{"formula": "Pb16ZrTi7O32", "sg": "Cm, monoclinic", "xc": "r²SCANh", "remark": "with spin-orbit coupling", "signed distance to the hull of all other phases (positive above) [meV atom⁻¹]": 136}
{"formula": "BaGe(AsO4)2", "sg": "C2/m", "case": "(112) surface", "xc": "r2SCAN", "surface formation energy [J/m^2]": 0.74}